When the first transition state in the aqueous cleavage of the Si-C bond of Si(CH2SiH3)2(OH)-CH2SiH3 (a cluster model of SiC or SiCO) by OH⁻ (3 further explicit waters, etchant at 1 mol/L, associative path; at this point: Si-O forms) is calculated with ωB97M-V/SMD//B3LYP-D4, the WBI of the Si–C bond to the leaving group is 0.80, the q_IAO(central Si) is 1.53 e, the IAO charge on the leaving C is -1.07 e and the WBI(Si–O, forming) is 0.17.
We ran HSE06 + Boltzmann transport with a constant relaxation time on TiAl2 (I41/amd) (r2SCAN structure) (remark: the same calculation in r2SCAN missed its lab check on Hall coefficients for a constant mean free path; so anisotropic that a polycrystal's value can lie far from the mean) and found that its normal Hall coefficient at 295 K (low field along a, negative for n-type conduction) is -0.116 ×10⁻¹⁰ m³/C, its normal Hall coefficient at 295 K in a weak magnetic field parallel to c (negative for n-type conduction) is -5.21 ×10⁻¹⁰ m³/C and its ordinary ⟨RH⟩ (295 K, B → 0, orientation average) is -1.81 ×10⁻¹⁰ m³/C.
We ran r2SCAN+rVV10 on a freestanding (100)-oriented monoclinic HfO2 (P21/c) thin film with a thickness of 6 cation layers (each surface carrying 1 added HCl per 27 Å²) (remark: not checked against measurements) and found that its mean bond length in cation plane 1 from each surface, averaged over both sides is 2.133 Å, its mean bond length in cation plane 2 from each surface, averaged over both sides is 2.123 Å and its mean bond length in cation plane 3 from each surface, averaged over both sides is 2.125 Å.
When the gas-phase reaction ZnCpCl → ZnCp + Cl is calculated with ωB97M-V//PBE0-D3(BJ), the BDE at 298 K is 428.0 kJ/mol, the reaction free energy at 298 K and 1 bar is 389 kJ/mol, the reaction free energy at 500 K and 1 bar is 360 kJ/mol and the reaction free energy at 700 K and 1 bar is 332 kJ/mol.
We ran r2SCAN on r2SCAN+rVV10 geometries on a surface Ir atom (bonded to H and 9 Ir, and to B of the adsorbate; 1.1 Å below the adsorbate-free surface's top heavy atom) beside reacted B2H6 (split into B2H4 (on Ir and O) and 2 × H (on Ir)) on Ir(111), with a quarter layer of O in fcc hollows (2×2) (coverage 0.98 per nm²) (remark: other products may be lower) and found that its ground-state partial charge on Ir from Bader analysis is -0.18 e and its Bader charge on core-ionised Ir, counting the hole's positive charge is -0.34 e.
When Al incorporated on the Ge sublattice (AlGe) in rutile GeO2 (net charge 0, electron spin 1/2, roughly Cs local symmetry) is calculated with DFT-HSE06, the summed spin population Σρ(Al) is -0.01 electrons, the summed spin population Σρ(Ge) is -0.02 electrons and the summed spin population Σρ(O) is 1.03 electrons.
When a defect pair of an O self-interstitial and an O self-interstitial (O_i–O_i) in cubic In2O3 (charge 0, atom: In with 7 O at 2.16 to 2.22 Å, 2.2 Å from the defect) is calculated with DFT-r2SCAN, the ground-state q_Bader(In) is 1.98 e and the shift in the QTAIM atomic charge of In from its value in the defect-free crystal is 0.05 e.
We ran harmonic transition-state theory on rev-vdW-DF2 on CoH(PF3)4* + H* → Co(PF3)4* + H2* on Si-terminated CoSi2(111) (remark: this method missed its lab check on barriers; the surface itself rearranges; probably too high; only an estimate, as no saddle converged) and found that its log10 of the reverse rate constant in s⁻¹ at 300 °C, per site at unit coverages is 7.9.
We ran harmonic transition-state theory on r2SCAN+rVV10//rev-vdW-DF2 on SiBr2I2* → SiBr2I* + I* on the Si-terminated NbSi2(10-12) surface (remark: the same calculation in rev-vdW-DF2 missed its lab check on barriers) and found that its log10 k_fwd (s⁻¹) at 200 °C is 11.6, its log10 k_fwd (s⁻¹) at 300 °C is 11.8, its log10 k_fwd (s⁻¹) at 400 °C is 11.9, its log10 of the reverse rate constant in s⁻¹ at 300 °C, per site at unit coverages is -3.2 and its log10 of the probability of reaction per surface impingement from the gas at 300 °C is -0.1.
When the reaction N-H* + Ru(EtCp)(NC4H4) → N-Ru(EtCp)* + pyrrole (Ru(EtCp)(NC4H4) = (ethylcyclopentadienyl)(pyrrolyl)ruthenium) on a-Si3N4 surface bearing 4.3 NH2 groups and 4.3 NH groups per nm² (in-plane cell area 1.16 nm², pressure of the gas 10 Pa) is calculated with transition-state theory on rev-vdW-DF2//r2SCAN+rVV10 (remark: not checked against measurements; its edge-sharing tetrahedra may be unusually reactive; one patch of a glass that a learned potential made; the slab has a lower form), the Arrhenius activation energy for desorption of the gaseous product at 250 °C is 1.09 eV and the base-10 logarithm of the product desorption rate constant in s⁻¹ at 250 °C is 8.1.
When the gas-phase reaction WCl5(NHMe2) → WCl5 + HNMe2 is calculated with a collision-limit estimate on ωB97M-V//PBE0-D3(BJ) (remark: not checked against measurements; spin-orbit coupling is treated only roughly), the log10 of an upper bound on the high-pressure rate constant in s⁻¹ at 200 °C is 4.4, the log10 of an upper bound on the high-pressure rate constant in s⁻¹ at 300 °C is 6.9 and the log10 of an upper bound on the high-pressure rate constant in s⁻¹ at 400 °C is 8.5.
When a 5-atom Cu cluster on bare θ-TaN(0001), ending in Ta (lowest form found, unreacted with the surface) is calculated with DFT-PBEsol (remark: the same calculation in r2SCAN+rVV10 missed its lab check; a larger cell may hold a lower, longer shape), the energy released per atom when isolated adatoms aggregate into the cluster (positive if exothermic) is 0.23 eV, the energy required to detach a single atom from the cluster onto the bare surface as an isolated adatom is 0.34 eV, the E/atom above the bulk metal is -0.24 eV, the per-atom atomization energy of the supported cluster, to free atoms and the bare surface is 4.31 eV and the fragmentation energy into adsorbed clusters of 3 and 2 atoms is 0.51 eV.
When Al on Si's site next to interstitial H in Si2N2O (Cmc21) (charge +1, spin 1/2, about C1 symmetry, nucleus: Si with 1 O at 1.60 Å and 3 N at 1.70 to 1.77 Å, 1.77 Å from the atom with the most spin) is calculated with DFT-HSE06, the integrated spin magnetization in the atom's Voronoi volume is -0.007 electrons, the s-orbital spin population in the atom's PAW sphere is -0.003 electrons and the PAW-sphere p spin population of the atom is -0.009 electrons.
When As incorporated on the Al sublattice (AsAl) in 2H-AlN (1E20 defects/cc, defect charge +2, free-carrier scattering off) is calculated with HSE06 (partly with r2SCAN force constants) + T-matrix and Boltzmann transport (remark: the same calculation in r2SCAN missed its lab check on dopants that give free carriers; the defect's scattering is probably a little low), the ⟨τph-def⁻¹⟩ at 2 THz is 0.47 ns⁻¹, the ⟨τph-def⁻¹⟩ at 3 THz is 2.8 ns⁻¹, the ⟨τph-def⁻¹⟩ at 4 THz is 11 ns⁻¹, the ⟨τph-def⁻¹⟩ at 6 THz is 94 ns⁻¹, the ⟨τph-def⁻¹⟩ at 8 THz is 82 ns⁻¹ and the ⟨τph-def⁻¹⟩ at 12 THz is 82 ns⁻¹.
When gaseous VMeCl3 is calculated with PBE0-D3(BJ), the dipole moment of the molecule, μ is 1.66 D, the energy of the highest occupied molecular orbital is -7.68 eV, the calculated HOMO-LUMO separation is 3.61 eV, the E_ZPVE is 102.6 kJ/mol, the standard absolute molar entropy, 298 K is 384 J/(mol K) and the strongest IR band position (harmonic) is 455 cm^-1.
We ran rev-vdW-DF2//r2SCAN+rVV10 on the reaction Ru(PhEt)(Et-chd) → Ru(PhEt)* + Et-chd* (Ru(PhEt)(Et-chd) = (1-ethyl-1,4-cyclohexadiene)(ethylbenzene)ruthenium) at a full inhibitor layer of acetylacetone (enol) (bound by Hacac → C5H7O2* + ½ H2; 2.5 per nm²) on bare Ru(0001) (1.57 nm² cell) (remark: not checked against measurements; from a constrained structure, not a true saddle; the inhibitors move aside, over an unknown barrier) and found that its transition-state energy relative to the separated reactants is 3.16 eV, its activation barrier from the adsorbed state is 4.07 eV and its ΔETS, inhibited minus uninhibited surface, each at its best site is 4.82 eV.
When a free-standing 2.35 nm thick (110) film of cubic Nb (Im-3m) (10-layer slab at 300 K, current in the [001] direction) is calculated with DFT-r2SCAN (remark: not checked against measurements), the Sharvin conductance per width GSh/W at a Fermi-level offset of -0.2 eV is 54.2 G₀/nm, the Sharvin conductance per width GSh/W at a Fermi-level offset of -0.1 eV is 53.7 G₀/nm, the Sharvin conductance per width GSh/W at a Fermi-level offset of +0.1 eV is 48.5 G₀/nm and the Sharvin conductance per width GSh/W at a Fermi-level offset of +0.2 eV is 45.3 G₀/nm.
We ran DFT-HSE06 on an O vacancy with added S near the interface of amorphous HfO2 on amorphous InGa3Zn2O8 (0.2 Å into the amorphous HfO2 from interface 1) (remark: one site in one model) and found that its total spin magnetisation in charge state 0 is 0.00 μ_B, its distance from the S atom to its nearest bonded neighbor, Zn, in the 0 charge state is 2.316 Å and its IAO-based partial atomic charge on S at total charge 0 is -0.78 e.
When a bilayer of α-In2Se3-type Ga2Se3 (fourfold side down) on α-In2Se3-type Ga2Se3 (fourfold side up) in AcBbA BaAcB stacking (site order: bottom to top, uppercase = anion) is calculated with rev-vdW-DF2 (remark: not checked against measurements; sensitive to the choice of valence shells), the distance from the top atomic plane of the lower layer to the bottom atomic plane of the upper layer is 3.255 Å.
We ran rev-vdW-DF2 on TiCp2 adsorbed on N/Ti-terminated TiN(100) and found that its nearest surface N distance from adsorbate Ti is 2.10 Å, its minimum Ti-Ti bond length between adsorbate and surface is 3.19 Å, its nearest surface Ti distance from adsorbate C is 2.42 Å, its nearest surface Ti distance from adsorbate H is 2.05 Å, its d_max(Ti-C) within the adsorbate is 2.58 Å and its maximum C-C bond length within the adsorbate is 1.44 Å.
We ran DFT-r2SCAN on Cl-doped amorphous Ga-Zn-O (one Cl_O, Ga:Zn = 1:2) (3-fold O site, pre-defect distances 1.83/1.85 Å to Ga and 1.99 Å to Zn) (remark: a learned potential made the glass; not checked against measurements; one site in one model; includes a lasting rearrangement of the glass; in a larger cell the conduction band may take its electrons) and found that its (+/-) transition level below the conduction band is -0.91 eV.
When the reaction O-H* + Hf(NMe2)4 → O-Hf(NMe2)3* + HNMe2 (Hf(NMe2)4 = tetrakis(dimethylamido)hafnium) at a full inhibitor layer of (dimethylamino)trimethylsilane (bound by SiMe3(NMe2) + H* → SiC3H9* + C2H7N; 3.4 per nm²), less one molecule per cell, on a-InGaZnO4 (6.9 OH/nm²) (in-plane cell area 1.16 nm², pressure of the gas 10 Pa) is calculated with transition-state theory on r2SCAN+rVV10 (remark: not checked against measurements; one patch of a glass that a learned potential made; the slab has a lower form; with estimated vibrations), the log10(net TOF / s⁻¹) at 150 °C, without competing reactions is -9.3, the log10(net TOF / s⁻¹) at 250 °C, without competing reactions is -8.8 and the log10(net TOF / s⁻¹) at 350 °C, without competing reactions is -8.4.
We ran scalar-relativistic MP2 on the isolated neutral Be–Se diatomic system (lowest electronic state found, classical scattering, repulsive part of the potential, vs. center-of-mass energy) (remark: not checked against measurements) and found that its diffusion cross-section Q⁽¹⁾ at E = 100 eV is 2.04 Å², its diffusion cross-section Q⁽¹⁾ at E = 300 eV is 1.05 Å², its diffusion cross-section Q⁽¹⁾ at E = 1000 eV is 0.457 Å² and its diffusion cross-section Q⁽¹⁾ at E = 3000 eV is 0.174 Å².
We ran rev-vdW-DF2 on the reaction BH3* + F* → BH2* + HF* on Mo(110) and found that its dTS(B-H), breaking bond is 1.82 Å, its TS H···F distance (bond formation) is 1.23 Å, its modulus of the imaginary harmonic frequency of the transition structure on a rigid slab is 1114 cm^-1, its total net Bader charge of the adsorbed species in the TS geometry is -1.10 e and its ZPE correction to Ea,fwd is -0.17 eV.
When an In atom (bonded to 6 O at 2.03 to 2.47 Å) in non-crystalline In-Zn oxide of metal composition In:Zn = 5:1 (no defects, quench #1) is calculated with LAK on r2SCAN geometries (remark: such values missed their lab check, which had only other elements; a learned potential made the glass), the indium-115 quadrupolar coupling C_Q is -286 MHz.
We ran DFT-HSE06 on CrB-type YSi (remark: not checked against measurements) and found that its resistivity–mean free path product for transport along a, constant-λ approximation is 56.6 ×10⁻¹⁶ Ω m², its ρλ along the b axis at constant λ is 33.9 ×10⁻¹⁶ Ω m², its product of bulk resistivity and electron mean free path for current along c, with constant mean free path is 8.18 ×10⁻¹⁶ Ω m² and its ρλ averaged over directions at constant λ is 17.7 ×10⁻¹⁶ Ω m².
When gaseous InMeI2 (name: diiodo(methyl)indium) is calculated with r2SCAN-D4//ωB97X-D3(BJ) (remark: not checked against measurements), the ionisation energy (vertical) is 8.85 eV, the adiabatic ionisation potential (AIP) is 8.67 eV and the electron affinity E(optimized neutral) − E(optimized anion) is 1.84 eV.
When rs-Ga0.75Sc0.25N with 4.17 cation% La (unstressed, disorder represented by a single Ga34Sc12La2N48 quasirandom cell) is calculated with r2SCAN+rVV10, the average Bader charge of Ga is 1.65 e, the average Bader charge of Sc is 1.92 e, the average Bader charge of La is 1.87 e and the average Bader charge of N is -1.72 e.
When gaseous MoO(BCl2O)Br2Cl is calculated with ωB97X-D3(BJ), the electric dipole magnitude is 0.34 D.
When a Zn atom (neighbours O at 1.90, 2.13, 2.15 and 2.41 Å; nearest metal Ga at 2.72 Å; 1.62 Å from the defect) at an O vacancy (charge +1; the missing O was bonded to 1 Ga and 2 Zn; nearest metals Zn at 1.6 Å, Ga at 1.8 Å, Zn at 2.4 Å, Zn at 2.6 Å and Ga at 2.8 Å) in non-crystalline In–Ga–Zn oxide with [In]:[Ga]:[Zn] = 1:3:6 is calculated with DFT-r2SCAN (remark: not checked against measurements; a learned potential made the glass; the isotropic part lacks core polarization; this form is never the stable one in HSE06), the ⁶⁷Zn isotropic hf coupling is 197 MHz, the principal ⁶⁷Zn hyperfine coupling constant of smallest magnitude is 187 MHz, the principal value of A(⁶⁷Zn) with the second-largest magnitude is 192 MHz and the largest-magnitude principal value of the ⁶⁷Zn hyperfine tensor is 213 MHz.
We ran PBE0-D3(BJ)//ωB97X-D3(BJ) on gas-phase TeF3 fragmenting into TeF2 and atomic fluorine (remark: not checked against measurements) and found that its BDE at 0 K is 3.26 eV.
We ran RPBE ΔSCF on r2SCAN+rVV10 geometries on an N atom (bonded to N and C, and to Cu of the surface) of intact adsorbed benzotriazole on adsorbate-free Cu(111) (surface coverage 1.14 nm⁻²) (remark: its lab check passed, but had no case like this) and found that its N 1s core-level binding energy (CLBE, Fermi-level reference, aligned to one measured peak) is 399.37 eV.